DFT results

compound	space group	theory	atomic volume [A^3/atom]
ordered K0.2Li0.8Br	P21	r²SCAN+rVV10	27.6
Mo3Ir	Pm-3n	PBE	15.5
Li2FeGeO4	Pmn21	r²SCAN+U	10.9
CFTSe (Cu2FeSnSe4)	I-42m	r2SCAN	23.0